DFT (r2SCAN) predicts that rhombohedral Ba2CaZn3O3S3 [No. 146] has a volume of 19.8 Å³ per atom.
optB86b-vdW gives tetragonal PtGeSi [No. 129] a density of states within about 0.2 eV of the Fermi level of 0.379 states/eV per atom.
hybrid DFT (HSE06) gives hexagonal SiGe [No. 187] a computed smallest direct gap of 1.165 eV.
optB88-vdW predicts that tetragonal Nb7Au [No. 123] (remark: doubtful: the average over energy may be far from the value at the Fermi level itself, and can even change the other way) has a density of states within about 0.2 eV of the Fermi level of 0.937 states/eV per atom.